Calculated properties

Crystal	System	Method	Remark	Result
GaAs (111)A (clean, 2x2 reconstruction)	reaction Sb(CH3)3(g) → Sb(CH3)2* + CH3* (dissociative adsorption; Sb(CH3)2 goes to the Ga atom and CH3 to the As atom) at two bonded surface atoms (bare Ga and bare As), lateral cell area of 1.66 nm²	r²SCAN+rVV10	a structure isn't fully relaxed	Bader charge of the reacting Ga atom at the transition state 0.56 e; Bader charge of the reacting As atom at the transition state -0.54 e; Bader charge of the reacting Sb atom at the transition state 0.68 e; Bader charge of the reacting C atom at the transition state -0.14 e
adsorbed magnesium cluster of 5 atoms on clean TiC(100)	lowest-energy structure found, unreacted with the surface	DFT-PBEsol	the same calculation in r2SCAN+rVV10 missed its lab check; a larger cell may hold a lower, longer shape	binding energy per atom against isolated adatoms (positive if bound) 0.61 eV; energy to detach one atom as an isolated adatom 0.66 eV; energy per atom relative to the bulk metal 0.13 eV; binding energy per atom against free atoms (positive if bound) 1.59 eV; energy to split into adsorbed clusters of 3 and 2 atoms 0.92 eV
hydrolysis of the Sc–O bond in the Sc$_2$O$_3$ cluster model ScCl$_2$(H$_2$O)-OSc(OH)$_2$(H$_2$O) by H2O in aqueous solution	pure-water hydrolysis, 3 explicit water molecules added	ωB97M-V/C-PCM//B3LYP-D4	this method missed its lab check; the metal has fewer neighbors than in many solids, so may react far more easily than its film; the metal may hold too few waters; ωB97M-V's barriers on metals are below measured ones; forms with a further bridge, which can be much lower, were left out	Gibbs energy barrier at 25 °C (largest rise from the reactants or any minimum reached first) 64.9 kJ/mol; log10 of the Eyring rate per bond in s⁻¹ (25 °C, in pure water) 1.4
corundum (Al$_2$O$_3$)	La$_\text{Al}$-Zn$_\text{Al}$ complex, charge 0, spin 1/2, about C1 symmetry, nucleus: O with 4 Al at 1.85 to 1.98 Å, 2.54 Å from the atom with the most spin	r²SCAN on HSE06 geometries	in a test radical the isotropic part was over 25% off the all-electron value	isotropic ¹⁷O hyperfine coupling a -6.66 MHz; axial ¹⁷O hyperfine coupling b (A∥ = a + 2b) -7.14 MHz